EAM (force field) run on Ni4PdPt3 (I4/mmm) finished: elastic constant C44 = 88.29 GPa, Poisson's ratio (Hill average) = 0.376, longitudinal speed of sound in a polycrystal = 4.333 km/s, transverse speed of sound in a polycrystal = 1.934 km/s, elastic Debye temperature = 278.7 K
WC run on cubic Na3AuO (Pm-3m) finished: elastic constant C44 = 23.95 GPa, Poisson's ratio (Hill average) = 0.245, longitudinal speed of sound in a polycrystal = 3.959 km/s, transverse speed of sound in a polycrystal = 2.301 km/s, elastic Debye temperature = 286.2 K
PET-OMat-S (machine-learned potential) run on tetragonal ScTiPd2 (P4/mmm) finished: elastic constant C44 = 43.36 GPa, Poisson's ratio (Hill average) = 0.382, longitudinal speed of sound in a polycrystal = 4.690 km/s, transverse speed of sound in a polycrystal = 2.049 km/s, elastic Debye temperature = 266.7 K
PET-OMAD-S (machine-learned potential) run on hexagonal AgCu2Ga (P-6m2) finished: elastic constant C44 = 49.02 GPa, Poisson's ratio (Hill average) = 0.334, longitudinal speed of sound in a polycrystal = 4.433 km/s, transverse speed of sound in a polycrystal = 2.214 km/s, elastic Debye temperature = 308.6 K
PBEsol run on rhombohedral In3GaS3Se3 (R3) finished: elastic constant C44 = 14.90 GPa, Poisson's ratio (Hill average) = 0.373, longitudinal speed of sound in a polycrystal = 4.274 km/s, transverse speed of sound in a polycrystal = 1.921 km/s, elastic Debye temperature = 228.0 K
HSE06 run on hexagonal LuTaN2 (P63/mmc) finished: elastic constant C44 = 202.3 GPa, Poisson's ratio (Hill average) = 0.208, longitudinal speed of sound in a polycrystal = 6.296 km/s, transverse speed of sound in a polycrystal = 3.822 km/s, elastic Debye temperature = 556.7 K
HSE06 run on cubic Cd2Si (Fm-3m) finished: elastic constant C44 = 25.74 GPa, Poisson's ratio (Hill average) = 0.321, longitudinal speed of sound in a polycrystal = 3.812 km/s, transverse speed of sound in a polycrystal = 1.956 km/s, elastic Debye temperature = 231.8 K
PET-MAD-S 1.6 (machine-learned potential) run on rhombohedral CdSiF6 (R-3) finished: elastic constant C44 = 37.21 GPa, Poisson's ratio (Hill average) = 0.191, longitudinal speed of sound in a polycrystal = 3.604 km/s, transverse speed of sound in a polycrystal = 2.228 km/s, elastic Debye temperature = 317.0 K